Relaxed structures from a DFT study of Re on Mg's site in MgO (Fm-3m)

They can include metastable forms and reference structures, such as a clean host or a free molecule. Learned potentials proposed many of the starting structures, and made any amorphous part.

A periodic cell (Mg79O80Re, charge +2, net moment 3 μB), relaxed in HSE06:
160
Lattice="4.2038 8.4076 -8.4076 8.4076 8.4076 4.2038 8.4076 -8.4076 4.2038" pbc="T T T"
Mg 4.204 6.255 -6.257
O 6.292 6.319 -6.321
Mg 6.356 8.408 -6.257
O 8.412 2.091 -4.205
Mg 10.46 2.153 -4.205
O 2.102 4.204 -4.205
Mg 4.204 4.195 -4.195
O 6.302 4.205 -4.208
Mg 8.399 4.213 -4.205
O 10.521 4.2 -4.206
O 4.204 6.316 -4.209
Mg 6.309 6.301 -4.196
O 8.405 6.307 -4.211
Mg 10.508 6.314 -4.206
O 6.293 8.408 -4.211
Mg 8.417 8.408 -4.199
O 10.507 8.408 -4.209
O 8.405 10.508 -4.211
Mg 10.509 10.501 -4.206
O 10.521 12.615 -4.206
O 12.612 0 -2.169
Mg 6.306 0 -2.103
O 8.415 0 -2.116
Mg 10.461 0 -2.054
O 2.088 2.089 -2.089
Mg 4.213 2.107 -2.106
O 6.306 2.101 -2.103
Mg 8.399 2.107 -2.1
O 10.524 2.089 -2.117
O 14.7 2.089 -2.117
Mg 12.611 2.153 -2.053
O 4.202 4.202 -2.099
Mg 6.306 4.204 -2.103
O 8.411 4.202 -2.107
Mg 10.505 4.214 -2.1
O 12.611 4.2 -2.114
Mg 14.717 4.214 -2.098
O 6.306 6.307 -2.103
Mg 8.408 6.303 -2.111
O 10.508 6.306 -2.104
Mg 12.611 6.314 -2.101
O 14.712 6.306 -2.101
Mg 6.306 8.408 -2.103
O 8.406 8.408 -2.112
Mg 10.514 8.408 -2.112
O 12.608 8.408 -2.1
Mg 14.705 8.408 -2.107
O 16.821 8.408 -2.089
Mg 8.408 10.512 -2.111
O 10.508 10.509 -2.104
Mg 12.611 10.501 -2.101
O 14.712 10.509 -2.101
Mg 10.505 12.601 -2.1
O 12.611 12.615 -2.114
Mg 14.717 12.601 -2.098
Mg 8.409 8.408 -0.055
Mg 6.314 -2.105 -0.001
O 8.414 -2.1 -0.004
Mg 10.506 -2.106 0.009
Re 0 0 -0.001
O 2.036 0 -0.001
Mg 4.259 0 0
O 6.315 0 -0.003
Mg 8.403 0 0.008
O 10.524 0 -0.006
O 4.2 2.091 0
Mg 6.314 2.105 -0.001
O 8.414 2.101 -0.004
Mg 10.506 2.106 0.009
O 12.611 2.091 -0.005
Mg 14.717 2.107 0.008
Mg 2.152 2.153 -0.001
Mg 4.214 4.213 0
O 6.31 4.205 0.002
Mg 8.409 4.195 -0.01
O 10.51 4.204 -0.001
Mg 12.611 4.213 0.008
O 14.71 4.202 -0.004
Mg 16.806 4.195 -0.002
Mg 6.303 6.301 -0.01
O 8.409 6.316 0.003
Mg 10.514 6.302 -0.011
O 12.606 6.307 0.002
Mg 14.706 6.303 -0.001
O 16.82 6.316 -0.002
Mg 18.868 6.255 -0.001
O 10.496 8.408 0.004
Mg 12.617 8.408 -0.01
O 14.705 8.408 0.001
Mg 16.761 8.408 -0.002
O 18.984 8.408 -0.001
Mg 10.514 10.513 -0.011
O 12.606 10.508 0.002
Mg 14.706 10.512 -0.001
Mg 12.611 0 0.053
O 4.204 -4.204 2.101
Mg 6.303 -4.193 2.096
O 8.409 -4.208 2.112
Mg 10.515 -4.193 2.098
Mg 4.214 -2.106 2.105
O 6.308 -2.101 2.099
Mg 8.409 -2.093 2.099
O 10.512 -2.101 2.102
Mg 12.612 -2.105 2.109
O 4.199 0 2.087
Mg 6.315 0 2.105
O 8.412 0 2.098
Mg 10.506 0 2.11
O 12.614 0 2.11
Mg 4.214 2.106 2.105
O 6.308 2.101 2.099
Mg 8.409 2.093 2.099
O 10.512 2.101 2.102
Mg 12.612 2.105 2.109
O 14.714 2.101 2.101
O 4.204 4.204 2.101
Mg 6.303 4.193 2.096
O 8.409 4.208 2.112
Mg 10.515 4.193 2.098
O 12.609 4.205 2.105
Mg 14.714 4.204 2.101
O 16.818 4.205 2.097
O 6.32 6.319 2.115
Mg 8.409 6.255 2.051
O 10.496 6.319 2.115
Mg 12.621 6.301 2.098
O 14.714 6.307 2.101
Mg 16.807 6.301 2.104
O 18.932 6.319 2.087
Mg 10.559 8.408 2.052
O 12.605 8.408 2.114
O 8.408 8.408 2.168
O 8.408 -6.372 4.203
O 10.499 -4.208 4.204
Mg 8.408 -4.147 4.203
O 8.408 -2.094 4.203
Mg 10.512 -2.093 4.204
O 12.615 -2.1 4.209
Mg 8.408 0 4.203
O 10.513 0 4.207
Mg 12.603 0 4.197
O 14.727 0 4.209
O 8.408 2.095 4.203
Mg 10.512 2.093 4.204
O 12.615 2.101 4.209
Mg 14.711 2.107 4.194
O 16.816 2.091 4.207
Mg 8.408 4.148 4.203
O 10.499 4.208 4.204
Mg 12.621 4.195 4.203
O 14.718 4.202 4.206
Mg 16.816 4.213 4.193
Mg 10.56 6.255 4.203
O 12.608 6.316 4.203
O 8.408 6.372 4.203
Mg 12.602 -2.106 6.301
Mg 14.664 0 6.255
Mg 12.602 2.106 6.301
O 14.728 2.089 6.319
Mg 16.816 2.153 6.255

A periodic cell (Mg79O80Re, charge +1, net moment 2 μB), relaxed in HSE06:
160
Lattice="4.2038 8.4076 -8.4076 8.4076 8.4076 4.2038 8.4076 -8.4076 4.2038" pbc="T T T"
Mg 4.204 6.263 -6.284
O 6.297 6.314 -6.314
Mg 6.348 8.408 -6.284
O 8.406 2.102 -4.205
Mg 10.493 2.12 -4.205
O 2.102 4.204 -4.205
Mg 4.204 4.197 -4.2
O 6.303 4.207 -4.207
Mg 8.404 4.208 -4.205
O 10.511 4.207 -4.205
O 4.204 6.314 -4.212
Mg 6.308 6.303 -4.202
O 8.405 6.308 -4.208
Mg 10.508 6.31 -4.206
O 6.297 8.408 -4.212
Mg 8.414 8.408 -4.202
O 10.509 8.408 -4.205
O 8.405 10.507 -4.208
Mg 10.508 10.505 -4.206
O 10.511 12.608 -4.205
Mg 6.306 0 -2.103
O 8.405 0 -2.106
Mg 10.468 0 -2.08
O 12.612 0 -2.147
O 2.094 2.094 -2.096
Mg 4.21 2.106 -2.102
O 6.306 2.103 -2.103
Mg 8.402 2.106 -2.104
O 10.519 2.094 -2.11
Mg 12.612 2.145 -2.08
O 14.705 2.094 -2.11
O 4.203 4.205 -2.103
Mg 6.306 4.205 -2.103
O 8.409 4.205 -2.103
Mg 10.506 4.211 -2.103
O 12.611 4.209 -2.104
Mg 14.717 4.211 -2.102
O 6.306 6.308 -2.103
Mg 8.408 6.304 -2.107
O 10.508 6.308 -2.102
Mg 12.611 6.311 -2.101
O 14.712 6.307 -2.102
Mg 16.81 6.302 -2.103
Mg 6.306 8.408 -2.103
O 8.406 8.408 -2.107
Mg 10.512 8.408 -2.107
O 12.609 8.408 -2.1
Mg 14.709 8.408 -2.105
O 16.813 8.408 -2.1
Mg 8.408 10.511 -2.107
O 10.508 10.507 -2.102
Mg 12.611 10.504 -2.101
O 14.712 10.509 -2.102
Mg 16.809 10.513 -2.103
Mg 10.506 12.604 -2.103
O 12.611 12.607 -2.104
Mg 14.717 12.605 -2.102
Mg 6.31 -2.104 -0.001
O 8.412 -2.1 -0.004
Mg 10.508 -2.104 0.002
Re 0.001 0 -0.001
O 2.131 0 -0.001
Mg 4.236 0 0
O 6.311 0 -0.002
Mg 8.403 0 0.003
O 10.52 0 -0.009
Mg 12.611 0 0.031
Mg 2.119 2.12 -0.001
O 4.206 2.102 -0.001
Mg 6.31 2.104 -0.001
O 8.412 2.1 -0.004
Mg 10.508 2.104 0.002
O 12.612 2.094 -0.008
Mg 14.716 2.105 0.002
Mg 4.208 4.208 -0.001
O 6.309 4.207 0.001
Mg 8.408 4.197 -0.006
O 10.51 4.204 -0.001
Mg 12.612 4.21 0.004
O 14.711 4.201 -0.003
Mg 16.812 4.2 -0.001
Mg 6.304 6.303 -0.004
O 8.408 6.314 0.006
Mg 10.512 6.303 -0.004
O 12.608 6.307 0.002
Mg 14.71 6.303 -0.001
O 16.814 6.306 -0.001
Mg 18.901 6.288 -0.001
Mg 8.409 8.408 -0.033
O 10.5 8.408 0.007
Mg 12.617 8.408 -0.005
O 14.709 8.408 0
Mg 16.784 8.408 -0.002
O 18.889 8.408 -0.001
Mg 10.512 10.512 -0.004
O 12.608 10.508 0.002
Mg 14.71 10.512 -0.001
O 4.204 -4.204 2.101
Mg 6.303 -4.197 2.1
O 8.409 -4.199 2.103
Mg 10.514 -4.196 2.101
Mg 4.211 -2.105 2.101
O 6.308 -2.101 2.1
Mg 8.409 -2.096 2.099
O 10.512 -2.1 2.1
Mg 12.612 -2.103 2.105
O 4.207 0 2.098
Mg 6.311 0 2.103
O 8.411 0 2.098
Mg 10.508 0 2.105
O 12.614 0 2.105
Mg 4.21 2.105 2.101
O 6.308 2.101 2.1
Mg 8.409 2.096 2.099
O 10.512 2.1 2.1
Mg 12.612 2.103 2.105
O 14.714 2.1 2.101
O 4.204 4.204 2.101
Mg 6.303 4.197 2.1
O 8.409 4.199 2.103
Mg 10.514 4.197 2.101
O 12.611 4.203 2.101
Mg 14.714 4.203 2.101
O 16.817 4.203 2.101
O 6.315 6.314 2.108
Mg 8.408 6.263 2.078
O 10.501 6.313 2.108
Mg 12.618 6.301 2.102
O 14.714 6.304 2.101
Mg 16.81 6.301 2.1
O 18.926 6.313 2.094
O 8.408 8.408 2.145
Mg 10.552 8.408 2.078
O 12.615 8.408 2.104
O 8.408 -6.276 4.203
Mg 8.408 -4.17 4.203
O 10.509 -4.201 4.203
O 8.408 -2.097 4.203
Mg 10.512 -2.097 4.204
O 12.615 -2.1 4.206
Mg 8.408 0 4.203
O 10.511 0 4.203
Mg 12.606 0 4.2
O 14.723 0 4.21
O 8.408 2.097 4.203
Mg 10.512 2.097 4.204
O 12.615 2.1 4.206
Mg 14.712 2.105 4.2
O 16.816 2.094 4.21
Mg 8.408 4.17 4.203
O 10.509 4.201 4.203
Mg 12.616 4.2 4.203
O 14.717 4.201 4.205
Mg 16.816 4.21 4.198
O 8.408 6.276 4.203
Mg 10.527 6.288 4.203
O 12.614 6.306 4.203
Mg 14.672 0 6.282
O 14.723 2.094 6.312
Mg 16.816 2.145 6.282

A periodic cell (Mg79O80Re, net moment 1 μB), relaxed in HSE06:
160
Lattice="4.2038 8.4076 -8.4076 8.4076 8.4076 4.2038 8.4076 -8.4076 4.2038" pbc="T T T"
Mg 4.203 8.393 -8.394
O 8.396 4.212 -6.308
Mg 4.203 6.303 -6.303
O 6.303 6.31 -6.308
Mg 6.306 8.41 -6.307
O 8.397 2.102 -4.199
Mg 10.506 2.102 -4.218
Mg 4.206 4.202 -4.202
O 6.306 4.206 -4.205
Mg 8.406 4.202 -4.208
O 10.513 4.201 -4.208
Mg 12.611 4.218 -4.19
O 4.203 6.305 -4.204
Mg 6.306 6.306 -4.205
O 8.408 6.305 -4.205
Mg 10.508 6.306 -4.207
O 6.306 8.408 -4.205
Mg 8.408 8.405 -4.208
O 10.509 8.408 -4.205
Mg 12.611 8.409 -4.203
O 8.409 10.509 -4.207
Mg 10.512 10.509 -4.206
O 10.509 12.611 -4.205
Mg 12.611 12.609 -4.203
O 12.612 2.102 -4.148
O 8.409 -0.001 -2.104
Mg 10.508 0.002 -2.102
O 12.61 -0.001 -2.099
O 2.219 2.102 -2.102
Mg 4.237 2.102 -2.101
O 6.312 2.102 -2.1
Mg 8.408 2.102 -2.105
O 10.507 2.102 -2.1
Mg 12.61 2.102 -2.082
O 14.715 2.102 -2.1
O 4.216 4.212 -2.102
Mg 6.31 4.208 -2.103
O 8.409 4.205 -2.104
Mg 10.508 4.202 -2.102
O 12.61 4.205 -2.099
Mg 14.714 4.201 -2.103
O 6.309 6.31 -2.102
Mg 8.409 6.303 -2.106
O 10.51 6.306 -2.103
Mg 12.61 6.308 -2.099
O 14.71 6.302 -2.104
O 8.409 8.406 -2.107
Mg 10.511 8.41 -2.103
O 12.61 8.406 -2.102
Mg 14.709 8.403 -2.103
O 16.803 8.4 -2.104
Mg 8.409 10.509 -2.123
O 10.512 10.509 -2.105
Mg 12.611 10.509 -2.101
O 14.708 10.509 -2.105
Mg 16.783 10.509 -2.105
Mg 10.511 12.609 -2.103
O 12.61 12.612 -2.102
Mg 14.71 12.616 -2.103
Mg 6.305 -2.102 0.001
O 8.409 -2.099 -0.003
Mg 10.511 -2.101 0.002
O 2.098 0.003 -0.004
Mg 4.206 0.001 -0.003
O 6.309 -0.001 0
Mg 8.408 0.002 -0.003
O 10.51 0 0
Mg 12.611 -0.002 0.002
Mg 2.105 2.102 -0.013
O 4.216 2.102 0.007
Mg 6.31 2.102 0.003
O 8.408 2.102 -0.001
Mg 10.507 2.102 0.001
O 12.611 2.102 0.002
Mg 14.713 2.102 -0.001
Mg 4.206 4.202 -0.003
O 6.309 4.204 0
Mg 8.408 4.202 -0.003
O 10.51 4.203 0
Mg 12.611 4.206 0.002
O 14.713 4.203 -0.001
Mg 16.815 4.206 -0.004
Mg 6.305 6.305 0.001
O 8.409 6.303 -0.002
Mg 10.511 6.305 0.002
O 12.611 6.306 0
Mg 14.713 6.305 -0.001
O 16.816 6.306 -0.002
Mg 18.916 6.305 -0.004
Mg 8.408 8.393 -0.016
O 10.506 8.41 0.002
Mg 12.614 8.409 0.002
O 14.713 8.405 -0.001
Mg 16.813 8.409 -0.004
O 18.921 8.41 -0.004
Mg 10.513 10.509 0.012
O 12.623 10.509 -0.007
Mg 14.713 10.509 -0.001
Mg 6.302 -4.216 2.101
Mg 10.513 -4.216 2.101
O 8.408 -4.147 2.101
Mg 4.203 -2.102 2.1
O 6.304 -2.099 2.101
Mg 8.408 -2.082 2.101
O 10.512 -2.099 2.101
Mg 12.613 -2.102 2.102
O 4.203 0 2.1
Mg 6.304 0.001 2.1
O 8.408 0.002 2.101
Mg 10.512 0.001 2.101
O 12.613 0 2.102
Mg 14.713 0.002 2.101
Mg 4.204 2.102 2.099
O 6.308 2.102 2.103
Mg 8.408 2.102 2.101
O 10.508 2.102 2.099
Mg 12.611 2.102 2.102
O 14.712 2.102 2.098
O 4.203 4.204 2.1
Mg 6.304 4.203 2.1
O 8.408 4.201 2.101
Mg 10.512 4.203 2.101
O 12.613 4.204 2.102
Mg 14.713 4.201 2.101
O 16.816 4.205 2.097
O 6.304 6.303 2.101
Mg 8.408 6.285 2.101
O 10.512 6.303 2.101
Mg 12.613 6.306 2.102
O 14.717 6.302 2.102
Mg 16.816 6.308 2.097
O 18.917 6.306 2.101
O 8.408 8.351 2.101
Mg 10.513 8.42 2.101
O 12.624 8.4 2.102
Mg 14.717 8.403 2.101
O 16.815 2.102 4.146
O 10.505 -4.207 4.2
O 8.407 -2.099 4.204
Mg 10.511 -2.102 4.201
O 12.611 -2.102 4.203
O 10.506 -0.001 4.202
Mg 12.609 0.001 4.204
O 14.718 0.003 4.206
O 8.408 2.102 4.203
Mg 10.506 2.102 4.199
O 12.6 2.102 4.195
Mg 14.71 2.102 4.215
O 10.506 4.204 4.202
Mg 12.609 4.202 4.204
O 14.718 4.201 4.206
Mg 16.816 4.218 4.188
O 18.913 4.201 4.206
O 8.407 6.303 4.204
Mg 10.511 6.305 4.201
O 12.611 6.306 4.203
Mg 12.61 -2.102 6.303
Mg 14.71 0.012 6.305
O 14.597 2.102 6.304
Re 16.815 2.102 6.305

A periodic cell (Mg79O80Re, net moment 1 μB), relaxed in HSE06:
160
Lattice="4.2038 8.4076 -8.4076 8.4076 8.4076 4.2038 8.4076 -8.4076 4.2038" pbc="T T T"
Mg 4.204 6.291 -6.292
O 6.302 6.309 -6.31
Mg 6.309 8.408 -6.319
O 8.396 2.11 -4.206
Mg 10.507 2.09 -4.205
O 2.102 4.204 -4.205
Mg 4.203 4.202 -4.201
O 6.303 4.208 -4.206
Mg 8.407 4.203 -4.206
O 10.508 4.206 -4.205
O 4.203 6.305 -4.201
Mg 6.307 6.308 -4.205
O 8.407 6.306 -4.206
Mg 10.508 6.307 -4.205
O 6.307 8.408 -4.202
Mg 8.408 8.408 -4.206
O 10.512 8.408 -4.203
O 8.407 10.51 -4.206
Mg 10.508 10.508 -4.205
O 10.508 12.609 -4.205
Mg 6.306 0 -2.103
O 8.397 0 -2.097
Mg 10.506 0 -2.116
O 2.099 2.1 -2.1
Mg 4.206 2.101 -2.1
O 6.306 2.105 -2.103
Mg 8.406 2.101 -2.106
O 10.514 2.1 -2.106
Mg 12.611 2.117 -2.088
O 14.709 2.099 -2.106
O 4.204 4.204 -2.102
Mg 6.306 4.205 -2.103
O 8.409 4.204 -2.104
Mg 10.509 4.205 -2.106
O 12.611 4.207 -2.101
Mg 14.715 4.204 -2.105
O 6.306 6.306 -2.103
Mg 8.408 6.304 -2.106
O 10.51 6.306 -2.104
Mg 12.611 6.308 -2.101
O 14.711 6.305 -2.104
Mg 16.813 6.307 -2.101
Mg 6.306 8.408 -2.103
O 8.409 8.408 -2.106
Mg 10.512 8.408 -2.105
O 12.612 8.408 -2.103
Mg 14.71 8.408 -2.107
Mg 8.408 10.512 -2.106
O 10.51 10.509 -2.104
Mg 12.611 10.508 -2.101
O 14.711 10.51 -2.104
Mg 16.813 10.508 -2.101
Mg 10.509 12.611 -2.106
O 12.611 12.609 -2.101
Mg 14.715 12.611 -2.105
O 12.611 0 -2.046
Mg 6.31 -2.106 -0.001
O 8.41 -2.103 -0.002
Mg 10.509 -2.1 0
Re 0.001 0 -0.001
O 2.219 0 -0.001
Mg 4.237 0 0
O 6.312 0 0.001
Mg 8.408 0 -0.003
O 10.507 0 0.002
Mg 12.611 0 0.019
Mg 2.106 2.09 -0.001
O 4.216 2.11 0
Mg 6.31 2.107 -0.001
O 8.41 2.103 -0.002
Mg 10.509 2.1 0
O 12.611 2.103 0.003
Mg 14.714 2.1 -0.001
Mg 4.206 4.204 0
O 6.309 4.208 0
Mg 8.409 4.202 -0.005
O 10.51 4.204 -0.001
Mg 12.611 4.206 0.002
O 14.711 4.2 -0.002
Mg 16.814 4.204 -0.002
Mg 6.306 6.308 -0.001
O 8.409 6.305 -0.005
Mg 10.511 6.308 -0.002
O 12.61 6.305 0
Mg 14.71 6.301 -0.001
O 16.804 6.298 -0.002
Mg 18.914 6.318 -0.001
Mg 8.409 8.408 -0.021
O 10.513 8.408 -0.004
Mg 12.612 8.408 0.001
O 14.708 8.408 -0.004
Mg 16.783 8.408 -0.003
O 18.801 8.408 -0.001
Mg 10.511 10.508 -0.002
O 12.61 10.511 0
Mg 14.71 10.514 -0.001
O 8.409 8.408 2.044
O 4.204 -4.204 2.101
Mg 6.305 -4.204 2.103
O 8.409 -4.201 2.099
Mg 10.511 -4.203 2.103
Mg 4.207 -2.1 2.099
O 6.309 -2.103 2.102
Mg 8.409 -2.1 2.099
O 10.51 -2.102 2.102
Mg 12.612 -2.104 2.104
O 4.216 0 2.109
Mg 6.31 0 2.104
O 8.408 0 2.101
Mg 10.508 0 2.102
O 12.611 0 2.104
Mg 4.207 2.101 2.099
O 6.309 2.103 2.102
Mg 8.409 2.1 2.099
O 10.51 2.102 2.102
Mg 12.612 2.104 2.104
O 14.714 2.102 2.101
O 4.204 4.204 2.101
Mg 6.305 4.204 2.103
O 8.409 4.201 2.099
Mg 10.511 4.203 2.104
O 12.611 4.204 2.101
Mg 14.714 4.203 2.101
O 16.816 4.204 2.1
O 6.311 6.309 2.104
Mg 8.409 6.291 2.086
O 10.506 6.308 2.104
Mg 12.614 6.307 2.104
O 14.714 6.303 2.101
Mg 16.814 6.307 2.098
O 18.921 6.308 2.098
Mg 10.514 8.408 2.114
O 12.623 8.408 2.095
O 8.408 -6.249 4.203
Mg 8.408 -4.183 4.203
O 10.512 -4.201 4.203
O 8.408 -2.099 4.203
Mg 10.512 -2.101 4.203
O 12.613 -2.102 4.204
Mg 8.408 0 4.203
O 10.508 0 4.201
Mg 12.612 0 4.204
O 14.713 0 4.2
O 8.408 2.099 4.203
Mg 10.512 2.101 4.203
O 12.613 2.102 4.204
Mg 14.713 2.1 4.203
O 16.817 2.103 4.199
Mg 8.408 4.184 4.203
O 10.512 4.201 4.203
Mg 12.613 4.204 4.204
O 14.717 4.2 4.204
Mg 16.817 4.206 4.199
O 8.408 6.249 4.203
Mg 10.513 6.318 4.203
O 12.624 6.298 4.204
O 12.6 0 6.296
Mg 14.711 0 6.317
O 14.718 2.099 6.307
Mg 16.816 2.117 6.29
